At the r2SCAN+rVV10 level, the reaction Mo(PhEt)2 → Mo(PhEt)* + PhEt (Mo(PhEt)2 = bis(ethylbenzene)molybdenum) at a full inhibitor layer of acetic acid (bound by AcOH + NH2* → C2H3O2* + NH3; 4.3 per nm²), less one molecule per cell, on amorphous Si3N4 with 4.3 NH2 and 4.3 NH per nm² (1.16 nm² cell) (remark: not checked against measurements; its edge-sharing tetrahedra may be unusually reactive; one patch of a glass that a learned potential made; other bonds change too; the slab has a lower form) shows a ΔE_r for non-interacting reactants going to non-interacting products of 0.68 eV.
At the RPBE//rev-vdW-DF2 level, decomposition of adsorbed CH2C to adsorbed CH2 and adsorbed atomic carbon on the Ru(10-11) surface (remark: not checked against measurements) shows a reaction energy relative to isolated adsorbed species, without coadsorbate interactions of -0.33 eV.
According to RPBE//r2SCAN+rVV10, the etch step (*O)2(*SiH)SiH + H(g) → (*O)2SiH2 + *SiH• (H• breaking the Si-Si dimer bond; O inserted in two of its back bonds) on Si(100)-(2×1) surface with every surface dimer terminated by one H per atom (simulation cell with a 1.18 nm² cross-section parallel to the surface) (remark: not checked against measurements) has a reaction energy from the separated reactants to the product of -1.36 eV.
According to r2SCAN+rVV10, the reaction O-H* + HfCp2Cl2 → O-Hf(C5H5)2Cl* + HCl (HfCp2Cl2 = dichlorobis(cyclopentadienyl)hafnium) at a full inhibitor layer of bis(dimethylamino)dimethylsilane (bound by SiMe2(NMe2)2 + H* → SiC4H12N* + C2H7N; 1.7 per nm²) on amorphous HfO2 with 6.7 OH per nm² (1.19 nm² cell) (remark: not checked against measurements; one patch of a glass that a learned potential made) has a ΔE_r for non-interacting reactants going to non-interacting products of 1.20 eV.